Computed values

* gaseous Te2, name: ditellurium: binary-encounter-Bethe (BEB) theory on G0W0 levels//ωB97X-D3(BJ) (remark: not checked against measurements) total electron-impact ionization cross section Q_ion(70 eV) 11.3 Å², total electron-impact ionization cross section Q_ion(100 eV) 9.99 Å², total electron-impact ionization cross section Q_ion(200 eV) 6.97 Å², total electron-impact ionization cross section Q_ion(500 eV) 3.71 Å², total electron-impact ionization cross section Q_ion(1000 eV) 2.16 Å²
* baddeleyite (zirconium(IV) oxide), Ir_Zr, charge +2, spin 3/2, about C1 symmetry, nucleus: O with 1 Ir at 1.87 Å and 2 Zr at 2.18 to 2.25 Å, 1.87 Å from the atom with the most spin: r2SCAN on HSE06 geometries electric quadrupole interaction constant eQV_zz/h of O-17 -5.01 MHz, net spin within the atom's Voronoi cell 0.278 electrons
* sapphire (aluminum(III) oxide), Ta_Al, charge -3, spin 1/2, about C1 symmetry, nucleus: Al with 4 O at 1.80 to 2.12 Å, 2.67 Å from the atom with the most spin: PBEsol on HSE06 geometries (remark: this charge is never the stable one; the isotropic part lacks core polarization) isotropic ²⁷Al HFCC 35.5 MHz, ²⁷Al dipolar hyperfine coupling b (A∥ = a_iso + 2b) 6.66 MHz
* a-InZnO (In:Zn = 2:1), Zn atom (bonded to 3 O; to 4 O without the defect; 3.25 Å from the defect) at interstitial H (charge -1; as a hydroxyl; nearest metals In at 2.2 Å, In at 2.5 Å, Zn at 2.5 Å, In at 2.9 Å and Zn at 3.2 Å): r2SCAN (remark: not checked against measurements; a learned potential made the glass; it may ionize in a larger cell; metals trap two of the electrons, and in HSE06 such forms are almost never as stable as charge +1; without the cell's charged background, about 0.2 eV higher per unit of positive charge; with the core hole its sign may differ) Zn 1s BE shift (initial state only) vs. mean Zn BE of the defect-free film 0.91 eV, initial-state ΔBE(Zn 1s) vs. the same atom without the defect 0.80 eV
* one Mg adatom at the A step of Cu(111), the step with a square microfacet: transition-state theory on PBEsol with r2SCAN+rVV10's prefactor (remark: the same calculation in r2SCAN+rVV10 missed its lab check on barriers; only a scale, as the barrier is under 3 kT) single-path rate of terrace migration by hopping at 25 °C 7e+11 s⁻¹, single-path rate of terrace migration by hopping at 100 °C 8.6e+11 s⁻¹, single-path rate of terrace migration by hopping at 250 °C 1.1e+12 s⁻¹, single-path rate of terrace migration by hopping at 400 °C 1.2e+12 s⁻¹
* V_N–H complex near the Si3N4/polar Al0.25Ga0.75N interface, interface 2, Al0.25Ga0.75N (000-1) (N face)/amorphous Si3N4, d = 1.4 Å into the Si3N4: HSE06 (remark: one site in one model; the passivant doesn't stay bonded at the defect; its depth differs with its charge; not checked against measurements) binding energy relative to an isolated H atom (positive if bound) with the Fermi level at the valence band maximum of Al0.25Ga0.75N 5.92 eV, H binding energy relative to the gas-phase atom (positive when bound, EF midway between the VBM and CBM of Al0.25Ga0.75N) 4.06 eV
* reaction RuCp2* → Ru(cyclo[CCHCHCHCH])(Cp)* + H* on Ru(0001) precovered with 7.5 CO per nm², lateral cell area: 1.59 nm²: RPBE//rev-vdW-DF2 (remark: any barrier to entering the layer is left out) Ea,app (from the gas-phase reactant) 1.70 eV
* splitting of surface-bound SiH4 into surface-bound SiH3 and one hydrogen adatom on the Si termination of C54-TiSi2(111) precovered with CH3 at an areal density of 10.3 nm⁻², lateral cell area: 1.36 nm²: optB88-vdW//rev-vdW-DF2 (remark: the same calculation in rev-vdW-DF2 missed its lab check on clean surfaces' barriers; the layer has a lower arrangement that the search missed; the surface itself rearranges; may include a further rebuilding of the surface) Ea,app (from the gas-phase reactant) 0.69 eV